Calculated properties

initial intermediate in aqueous-phase W–O bond breaking by H3PO4 in the WO2(OH)–OWO2OH cluster model of WO3, 1 further explicit water, etchant at 1 mol/L, a path on which the metal first binds the new group; at this point: with the bond whole and a new group other than water on the metal / ωB97M-V/SMD//B3LYP-D4 / W(central)–O(leaving) Wiberg index: 0.66 / intrinsic atomic orbital partial charge on the central tungsten atom: 2.14 e / IAO-derived partial atomic charge on the O being displaced: -0.80 e